First-principles data

Compound & Case & Functional & Remark & Result \\
\hline
amorphous InGaZnO4 of low density (4.75 g/cm³) & O atom (bonded to 2 Ga and 1 Zn; 3.08 Å from the defect) at an O vacancy (charge 0; the missing O was bonded to 2 In and 1 Ga; nearest metals In at 1.7 Å, Ga at 1.7 Å, In at 1.8 Å, Zn at 3.4 Å and In at 3.8 Å) & r2SCAN & not checked against measurements; a learned potential made the glass; with the core hole its sign may differ & initial-state contribution to the O 1s binding energy shift from the average over O atoms in the defect-free film 0.15 eV; initial-state O 1s core-level binding energy shift relative to the same atom in the defect-free structure 0.06 eV \\
α-quartz SiO2(10-10) with 7.6 vicinal silanols per nm² & etch step (*O)3Si(OH) + HF(g) + NH3(g) → (*O)2SiF(OH) + *OH + NH3(g) (HF breaking the Si-O back bond, with NH3 as the proton's relay), supercell cross-section 1.31 nm² & transition-state theory on rev-vdW-DF2//r²SCAN+rVV10 & r2SCAN+rVV10 missed its lab check on barriers; the products lie above the transition state & log base 10 of the per-second reaction rate constant of the adsorbed species at 25 °C -13.2; log base 10 of the per-second reaction rate constant of the adsorbed species at 250 °C -2.4; log base 10 of the per-second reaction rate constant of the adsorbed species at 600 °C 3.4 \\